First-principles data

compound, system, theory, remark, areal density of contacts from the film's Zr to the electrode's Ti [per nm²], shortest length of contacts from the film's Zr to the electrode's Ti [Å], mean length of contacts from the film's Zr to the electrode's Ti [Å], areal density of contacts from the film's Hf to the electrode's Ti [per nm²], shortest length of contacts from the film's Hf to the electrode's Ti [Å], mean length of contacts from the film's Hf to the electrode's Ti [Å]
a shorted capacitor of polar (Pca21) Hf0.5Zr0.5O2 (001) between Ti-ended TiN(111) electrodes, "8 cation planes thick, ordered alloy, rock-salt TiN strained to fit the film, abrupt single-domain model, polarization counted from cubic fluorite, with 1/2 N added for each outermost cation at its top interface, polarized away from the top interface, at the interface that the polarization points away from", r2SCAN+rVV10, not checked against measurements; the film became distorted at an interface, 11.4, 2.97, 3.35, 11.4, 2.99, 3.38